Computed values

When antimony-site carbon in HoLi3Sb2 (P-3m1) (under the most favorable growth conditions for the defect) is calculated with r2SCAN with HSE06 band edges, the energy of defect formation with the Fermi level at the gap centre is 1.71 eV.
When a (10-10)-oriented CuLuSi surface (P63/mmc) (top layer a half-occupied layer of Lu, then CuSi) is calculated with r2SCAN, the WF is 2.67 eV.